Simulation summary

* N on O's site with added H near the interface of amorphous Al2O3 on bixbyite In2O3(001), 7.2 Å into the bixbyite In2O3 from interface 1: r2SCAN meta-GGA (remark: one site in one model; a metastable level in HSE06; the passivant doesn't stay bonded at the defect; the same calculation in HSE06 missed its lab check) ε(+3/+2) above E_V of bixbyite In2O3 0.77 eV, ε(+2/+1) above E_V of bixbyite In2O3 0.29 eV, ε(+1/0) above E_V of bixbyite In2O3 0.23 eV